Calculated properties

When Mg on Hf's site next to Sr on Hf's site in HfZrO4 (space group Pc) (polar orthorhombic phase, Hf and Zr in alternate (001) planes, charge -1, spin 1/2, about C1 symmetry, nucleus: O with 1 O at 1.33 Å, 1 Mg at 2.04 Å, 1 Sr at 2.42 Å and 1 Zr at 2.50 Å, 1.33 Å from the atom with the most spin) is calculated with r²SCAN on HSE06 geometries (remark: this charge is never the stable one), the site spin magnetisation (Voronoi-cell integration) is 0.414 electrons.
We ran r2SCAN on La_Hf-H_i in zircon-type HfSiO4 (charge state 0) (remark: such values missed their lab check; the frozen core may make Si's shifts 10 to 20% too large) and found that its Si 2p binding energy shift relative to defect-free bulk in the initial-state approximation (single atom 2.2 Å from the defect centre) is 0.40 eV and its Si 2p binding energy shift relative to defect-free bulk in the initial-state approximation (single atom 2.9 Å from the defect centre) is -0.09 eV.
We ran r2SCAN on a single interstitial W atom in a-GeSe (charge state +5, averaged over the lowest-energy site in each cell) (remark: this method missed its lab check; a learned potential made the glass) and found that its nearest-neighbour distance from W is 2.49 Å.
When thermal ALD of Cu on Cu(111) from Cu(P(CH3)3)(acac), then (CH3)2NNH2 (doses: 10 Pa for 2 s then 100 Pa for 10 s, with 5 s purges, acac: acetylacetonate) is calculated with a mean-field microkinetic model on rev-vdW-DF2 (worse than guessing on published processes) (remark: this model missed its lab check; the model has no sink for the precursor's carbon, so any that stays limits growth; saturation is unsure, as dense layers rebuild the surface; no growth of Cu; that may be false, as this functional puts deposition too far uphill; not yet steady; a gap in growth may be false, as a full layer can jam in the model), the net growth per cycle of copper at a deposition temperature of 200 °C is 0.023 atoms/nm².